Computed values

compound, functional, conduction band lineup (Ge measured from Ge0.8125Si0.1875) [eV], valence band lineup (Ge0.8125Si0.1875 measured from Ge) [eV], calculated energy gap of Ge0.8125Si0.1875 [eV], calculated energy gap of Ge [eV]
Ge0.8125Si0.1875/germanium interface grown on Ge0.8125Si0.1875(001), HSE06 + spin-orbit coupling, -0.0233, -0.193, 0.926, 0.710